* zinc-blende SiC(111) with CN bound to its C face (strain +2.5%): our DFT code (LDA) (remark: counted from the hydrogen-terminated face) surface stress change -1.56 N/m
* delafossite AgScO2: r2SCAN+rVV10 density ρ 5.63 g/cm3, ΔE vs. competing phases -24 meV atom⁻¹, energy of cohesion 5.80 eV/atom
* Ga1 Pd2 Pt3 [P6_3/mcm]: DFT-r2SCAN volume per atom 14.9 Å³ per atom
* NaLa5H5S4 [R3m]: DFT-r2SCAN E_form -1.54 eV/atom
* Tl3AsO4 [P63]: DFT-r2SCAN E_form -1.19 eV/atom
* 35 nm of Si with 2.6×10²⁰ cm⁻³ P on 5×10¹⁸ cm⁻³ B, after 0.0036 s at 1150 °C: VASP (r2SCAN) with the Fermi model drive-in distance 3.84 nm, sheet resistance (R_sh) 171 Ω/sq, doping profile steepness at the junction 0.772 nm/decade, active dopant concentration at the surface 21.6 10¹⁹ cm⁻³
* ordered GeTe0.5Se0.5S [C2], (0 0 1) facet, alternate slab termination: r2SCAN+rVV10 (remark: perhaps lowered by a distortion) surface energy per unit area 0.55 J/m2
* K2ZnO2 [Ibam], gap: HSE06, wavelength: 589, thickness: 500: DFT-r2SCAN calculated Kane energy E_P of the lowest direct interband transition 0.97 eV
* Nb5Sn3Ge [P63/mcm]: DFT-r2SCAN volume per atom 18.7 Å³ per atom
* ZnTe, doped with 10^19.4 cm⁻³ Li, grown at 300 °C with anion share 1: our DFT code (r2SCAN) log10 of the p-type carrier density in 1/cm³ 19.40, log10(compensating charge concentration [cm^-3]) 14.91, supersaturation Δμ 0.0144 eV
* GaAs with 40% AlAs, doped with 10^19.9 cm⁻³ C, grown at 900 °C with anion share 0.7: VASP (PBEsol with hybrid band edges) log10 of the p-type carrier density in 1/cm³ 18.48, supersaturation Δμ 1.48 eV
* InP: InP with 1 Si and 2 H added, and 2 In removed, structure fc014e: our DFT code (PBEsol) E − E_initial -1.47 eV
* Ga1 Ir1 [P2_13], (1 1 0) facet: DFT-r2SCAN surface energy per unit area 1.86 J/m2
* Cs2 O2 Zn1 [P2_1/c]: DFT-HSE06 calculated smallest valence-to-conduction band separation at the same k-point 3.36 eV
* Fe1 Mn1 O6 Sr2 [R3m], neutral Va_O center, O-rich limit: r2SCAN+U ΔE_f 1.11 eV
* C1 I2 Y2 [P-3m1]: DFT-HSE06 volume per atom 29.0 Å³ per atom
* AcPd2In3 [Cmcm]: DFT-PBE volume per atom 23.7 Å³ per atom
* Mg2PtCd [Fm-3m]: DFT-r2SCAN density ρ 8.46 g/cm3, energy of cohesion 3.07 eV/atom, electronic DOS g(E_F) 0.279 per eV per atom
* F13 K1 Sb4 [I-4]: DFT-r2SCAN density ρ 4.42 g/cm3, ΔE vs. competing phases -11 meV atom⁻¹, energy of cohesion 3.83 eV/atom [observed: density = 4.32 g/cm³ (measured density)]
* Ge1 Te1 Zr1 [I4/mmm], (0 0 1) facet: r2SCAN+rVV10 E_vac − E_F 4.92 eV
* Mg1 Ni1 O3 [R-3]: r2SCAN+U net spin moment 0.00 μ_B/atom
* B1 C1 Ce1 Ni1 [P4/nmm]: DFT-r2SCAN (remark: the magnetic order is undecided) net spin moment 0.09 μ_B/atom
* K2ZnH4 (potassium tetrahydridozincate) [P2_1/m]: r2SCAN+rVV10 net spin moment 0.00 μ_B/atom
* Li2PbZnO4 [I-42m], (100) surface: r2SCAN+rVV10 E_vac − E_VBM (semilocal DFT) 7.70 eV, electron affinity (semilocal DFT) 6.54 eV